Within HSE06, GaAl4SbAs4 in #44 (at 6 GPa) is found to have a calculated band gap of 1.4 eV.